With HSE06 ΔSCF on r²SCAN+rVV10 geometries, we obtain for a surface Ti atom (bonded to 6 O; 1.1 Å below the surface's top heavy atom; one of 6 alike) of TiO2(110) (rutile, clean surface) (remark: less sure for a transition metal in a compound) a binding energy offset of the titanium 2p3/2 photoemission peak from the substrate's own peak of -0.63 eV. Calculations on a surface Ti atom (bonded to H and 7 Si, and to N and Si of the adsorbate; 0.1 Å above the adsorbate-free surface's top heavy atom) beside reacted trisilylamine (split into H8NSi3 (on Si and Ti) and H (on Si and Ti)) on clean C54-TiSi2(001) slab (coverage 0.64 per nm²) with r²SCAN ΔSCF on r²SCAN+rVV10 geometries (remark: its lab check passed, but had no case like this; the thin slab distorts; the surface is metastable, as it has a lower form; other products may be lower) yield a binding energy offset of the titanium 2p3/2 photoemission peak from the substrate's own peak of 0.62 eV, an initial-state component of the Ti 2p3/2 binding energy shift with respect to the substrate line of 1.05 eV and a final-state contribution to the Ti 2p3/2 core-level shift relative to the substrate peak of -0.43 eV. Calculations on a surface Ti atom (bonded to 5 N, and to F of the adsorbate; 0.1 Å below the adsorbate-free surface's top heavy atom; one of 2 alike) beside reacted octafluorocyclobutane (split into C4F6 (on Ti) and 2 × F (on Ti)) on bare TiN (100) substrate (coverage 0.86 per nm²) with RPBE ΔSCF on r²SCAN+rVV10 geometries (remark: its lab check passed, but had no case like this; other products may be lower) yield a binding energy offset of the titanium 2p3/2 photoemission peak from the substrate's own peak of 0.10 eV. With PBEsol ΔSCF on r²SCAN+rVV10 geometries, we obtain for a Ti atom (in Cl3Ti; bonded to 3 Cl, and to 2 O of the surface) of reacted TiCl4 (split into Cl3Ti (on Al and O) and Cl (on Al)) on bare, unpassivated amorphous Al2O3 (coverage 0.90 per nm²) (remark: not checked against measurements; one small patch, and a learned potential made the glass; other products may be lower; less sure, as electrons probably drifted into a level that the hole pulls down; less sure for a transition metal in a compound) a ΔEB(Ti 2p3/2) relative to Ti bound to 4 Cl in TiCl4(g) of -0.83 eV.